{"compound": "CrNb5", "space_group": "Cmmm, No. 65", "method": "r²SCAN-L", "remark": "doubtful: it includes the strain energy of another functional's geometry", "formation energy [eV atom⁻¹]": 0.1}
{"compound": "FeRbS2", "space_group": "C2/c, No. 15", "method": "DFT-PBEsol", "formation energy [eV atom⁻¹]": -0.9}
{"compound": "Zn3CdSeTe3", "space_group": "Amm2, No. 38", "method": "r²SCAN+SOC", "formation energy [eV atom⁻¹]": -0.6}
{"compound": "perovskite VRbF3", "method": "DFT-HSE06", "formation energy [eV atom⁻¹]": -3.1}
{"compound": "AuGa2InAs4", "space_group": "Pmm2, No. 25", "method": "r²SCAN+SOC", "remark": "doubtful: it includes the strain energy of another functional's geometry", "formation energy [eV atom⁻¹]": -0.2}
{"compound": "GaLuSe2", "space_group": "Pm, No. 6", "method": "DFT-r2SCAN", "formation energy [eV atom⁻¹]": -1.3}
{"compound": "CdMg2TeO6", "space_group": "R3, No. 146", "method": "PBEsol+D3", "formation energy [eV atom⁻¹]": -1.9}
{"compound": "scandium monosilicide", "space_group": "Pnma, No. 62", "method": "MACE-MPA-0 (machine-learned potential)", "formation energy [eV atom⁻¹]": -0.8}
{"compound": "BaAuNaTeSe", "space_group": "P2, No. 3", "method": "r²SCAN+rVV10", "remark": "doubtful: it includes the strain energy of another functional's geometry", "formation energy [eV atom⁻¹]": -1.3}
{"compound": "BaSrGa2Al2", "space_group": "P4mm", "method": "DFT-PBEsol", "formation energy [eV atom⁻¹]": -0.4}
{"compound": "Zn5S4Te", "space_group": "I-4m2, No. 119", "method": "r²SCAN+SOC", "remark": "doubtful: it includes the strain energy of another functional's geometry", "formation energy [eV atom⁻¹]": -0.9}
{"compound": "SrH4O2Br2", "space_group": "C2/m", "method": "DFT-PBEsol", "formation energy [eV atom⁻¹]": -1.5, "experimental value": "SrH4O2Br2 (phase not stated): formation enthalpy -1330 kJ/mol (single crystal)"}
{"compound": "Ba3Hf2PbO9", "space_group": "P-3m1", "method": "DFT (LDA)", "formation energy [eV atom⁻¹]": -3.2}
{"compound": "InTa3", "space_group": "P4/mmm, No. 123", "method": "r²SCAN+SOC", "formation energy [eV atom⁻¹]": 0.0}
{"compound": "CrRh3", "space_group": "Pm-3m", "method": "DFT-PBEsol", "formation energy [eV atom⁻¹]": -0.1}
{"compound": "ScPbSnI7", "space_group": "Cm, No. 8", "method": "TPSS", "remark": "doubtful: it includes the strain energy of another functional's geometry", "formation energy [eV atom⁻¹]": -0.9}